DFT results

We ran r2SCAN with semicore states on an O atom (bonded to 1 In, 1 Ga and 2 Zn at 1.90 to 2.15 Å) in underdense amorphous InGaZnO4 of density 5.24 g/cm³ (defect-free, melt-quenched sample 4) (remark: such values missed their lab check; a learned potential made the glass) and found that its quadrupole coupling C_Q of ¹⁷O is -2.52 MHz.